First-principles data

Crystal, Symmetry, Method, Result
Sr3GeS4, "Pmn2_1, No. 31", r²SCAN+rVV10, germanium electric field gradient (Vzz) 14.9 ×10²¹ V/m²; electric field gradient asymmetry η at the germanium nucleus 0.55; absolute value of the nuclear quadrupole coupling constant of germanium 70.6 MHz; Ge NQR frequency ν_NQR (highest line) 11.5 MHz
LaZr2Pt2, "I4/mmm, No. 139", r2SCAN, lanthanum electric field gradient (Vzz) 8.54 ×10²¹ V/m²; electric field gradient asymmetry η at the lanthanum nucleus 0.00; absolute value of the nuclear quadrupole coupling constant of lanthanum 42.5 MHz; La NQR frequency ν_NQR (highest line) 9.11 MHz; zirconium electric field gradient (Vzz) 7.53 ×10²¹ V/m²; electric field gradient asymmetry η at the zirconium nucleus 0.00